Calculated properties

Compound & Space group & Case & Functional & Remark & Result \\
\hline
Pd$_{3}$Se$_{2}$ (1 0 0) surface & Cmcm & d$_{slab}$ = 7.1 Å & r²SCAN+SOC & doubtful & electronic density of states near the Fermi level (within about 0.2 eV) 0.520 states/eV per atom \\
Hf5Pd3 & P4/mmm & - & rev-vdW-DF2 & - & electronic density of states near the Fermi level (within about 0.2 eV) 0.823 states/eV per atom \\
Mn$_{2}$Fe$_{3}$Al$_{4}$ & - & film with its surfaces parallel to the (10$\bar{1}$0) planes, slab thickness of about 14 Å, indexed in the ordered cell, Al atoms nearest the surface replaced with Si & DFT (PBEsol) & - & electronic density of states near the Fermi level (within about 0.2 eV) 0.813 states/eV per atom; DOS spin polarization near E$_{F}$ -20.44 %; largest on-site spin moment 3.320 Bohr magnetons \\
LaIrAuGa$_{2}$ & P4/nmm & - & vdW-DF-C09 & - & electronic density of states near the Fermi level (within about 0.2 eV) 0.703 states/eV per atom \\
AgCu$_{5}$ (0 1 0) surface & Amm2 & d$_{slab}$ = 7.9 Å & HISS & - & electronic density of states near the Fermi level (within about 0.2 eV) 0.238 states/eV per atom \\
Mg5PdAg4 & P4/mmm & (101) surface, 12.7 Å film & DFT (r2SCAN) & - & electronic density of states near the Fermi level (within about 0.2 eV) 0.319 states/eV per atom \\
MgIn$_{2}$ (10$\bar{1}$0) surface & P$\bar{6}$2m & d$_{slab}$ = 4.8 Å & DFT (PBEsol) & doubtful & electronic density of states near the Fermi level (within about 0.2 eV) 0.552 states/eV per atom \\
Mg$_{3}$HfPd$_{4}$ (1 1 0) surface & P4/mmm & d$_{slab}$ = 6.9 Å & DFT (r2SCAN) & - & electronic density of states near the Fermi level (within about 0.2 eV) 0.474 states/eV per atom \\